First-principles data

## orthorhombic Cs2AgSb [Cmcm]
r²SCAN+rVV10 results
mass density: 5.04 g cm⁻³
formation energy ΔE_cp relative to the most competing phases: -19 meV/atom
cohesive energy: 2.38 eV per atom

## tetragonal MoTc2Si2 [I4mm]
DFT-PBEsol results
mass density: 8.71 g cm⁻³
N(E_F): 0.70 per eV per atom

## tetragonal ScPb [P4/mmm]
DFT-r2SCAN results
mass density: 8.58 g cm⁻³
formation energy ΔE_cp relative to the most competing phases: 97 meV/atom
cohesive energy: 3.85 eV per atom
N(E_F): 0.48 per eV per atom

## orthorhombic Li2Nb3Si4 [Amm2]
DFT-PBEsol results
mass density: 5.29 g cm⁻³
N(E_F): 0.49 per eV per atom

## rhombohedral Zn2PI [R-3m]
r²SCAN+rVV10 results
mass density: 5.06 g cm⁻³
cohesive energy: 2.30 eV per atom
N(E_F): 0.228 per eV per atom

## rhombohedral tungstic oxide [R3c]
r²SCAN+rVV10 results
mass density: 7.47 g cm⁻³
formation energy ΔE_cp relative to the most competing phases: 11 meV/atom
cohesive energy: 6.56 eV per atom
experiment: WO3 (P21/c): cohesive energy 2439.8 kJ/mol, or 6.3217 eV per atom (standard enthalpy of atomisation at 298 K); WO3 (monoclinic, P21/c): density 7.2 g/cm³

## Tl2MoO4 [C2/m]
r²SCAN+rVV10 results
mass density: 7.17 g cm⁻³
formation energy ΔE_cp relative to the most competing phases: 10 meV/atom
cohesive energy: 4.83 eV per atom

## monoclinic KLaPdO3 [C2/m]
DFT-r2SCAN results
mass density: 5.75 g cm⁻³
formation energy ΔE_cp relative to the most competing phases: -14 meV/atom

## cubic MgNi2Si [Fm-3m]
DFT-r2SCAN results
mass density: 6.00 g cm⁻³
formation energy ΔE_cp relative to the most competing phases: 139 meV/atom
cohesive energy: 4.29 eV per atom
N(E_F): 0.47 per eV per atom

## orthorhombic magnesium orthovanadate [Cmce]
DFT-r2SCAN results
mass density: 3.52 g cm⁻³
formation energy ΔE_cp relative to the most competing phases: -28 meV/atom
cohesive energy: 5.70 eV per atom
experiment: density 3.473 g/cm³ (orthorhombic, calculated crystallographic density)

## Pt3Ga2Al4 [P-3m1]
DFT-r2SCAN results
mass density: 8.93 g cm⁻³
formation energy ΔE_cp relative to the most competing phases: 14 meV/atom
cohesive energy: 4.98 eV per atom
N(E_F): 0.36 per eV per atom

## Li2PdPt [R-3m]
DFT-r2SCAN results
mass density: 9.60 g cm⁻³
formation energy ΔE_cp relative to the most competing phases: 5 meV/atom
cohesive energy: 3.76 eV per atom
N(E_F): 0.30 per eV per atom

## monoclinic NaAl2Se3I [Cm]
r²SCAN+rVV10 results
mass density: 3.57 g cm⁻³
formation energy ΔE_cp relative to the most competing phases: 71 meV/atom
cohesive energy: 3.65 eV per atom

## monoclinic TiSnO4 [P2/c]
DFT-r2SCAN results
mass density: 5.79 g cm⁻³
cohesive energy: 5.80 eV per atom

## cubic In5Cr3O12 [I2_13]
r²SCAN+U results
mass density: 6.46 g cm⁻³
formation energy ΔE_cp relative to the most competing phases: 62 meV/atom

## monoclinic CaP5 [P2_1/m]
DFT-PBEsol results
mass density: 2.81 g cm⁻³
N(E_F): 0.22 per eV per atom

## monoclinic SrThNb2O8 [C2]
DFT-r2SCAN results
mass density: 6.40 g cm⁻³
formation energy ΔE_cp relative to the most competing phases: 19 meV/atom
cohesive energy: 6.99 eV per atom

## rhombohedral HgPd2Se3 [R-3m]
r²SCAN+rVV10 results
mass density: 7.54 g cm⁻³
formation energy ΔE_cp relative to the most competing phases: 73 meV/atom
cohesive energy: 3.26 eV per atom

## monoclinic Y4C4I3Br [Cm]
r²SCAN+rVV10 results
mass density: 5.03 g cm⁻³
formation energy ΔE_cp relative to the most competing phases: 4 meV/atom
cohesive energy: 5.62 eV per atom
N(E_F): 0.33 per eV per atom

## cristobalite-type boron arsenate
r²SCAN+rVV10 results
mass density: 3.71 g cm⁻³
formation energy ΔE_cp relative to the most competing phases: -52 meV/atom
cohesive energy: 5.32 eV per atom
experiment: density 3.64 g/cm³ (tetragonal, 298 K)

## orthorhombic Li3AuO2 [Fmmm]
DFT-r2SCAN results
mass density: 5.73 g cm⁻³
formation energy ΔE_cp relative to the most competing phases: 84 meV/atom
cohesive energy: 3.81 eV per atom

## tetragonal KLiMnTe2 [I-4m2]
r²SCAN+rVV10 results
mass density: 4.09 g cm⁻³
cohesive energy: 3.23 eV per atom

## orthorhombic ZrNbGe2 [Cmcm]
DFT-r2SCAN results
mass density: 7.33 g cm⁻³
formation energy ΔE_cp relative to the most competing phases: 195 meV/atom
cohesive energy: 5.50 eV per atom
N(E_F): 0.54 per eV per atom

## cubic CaMgPd2H6 [Fm-3m]
DFT-PBEsol results
mass density: 4.98 g cm⁻³
N(E_F): 0.11 per eV per atom